1. Au 3-mer on Si(111) with a complete CH<sub>3</sub> termination of one CH<sub>3</sub> on every top Si atom, most stable structure located, not reacted with the substrate: GGA-PBEsol (remark: the same calculation in r2SCAN+rVV10 missed its lab check) energy per atom relative to the bulk metal 2.06 eV, binding energy per atom against free atoms (positive if bound) 1.68 eV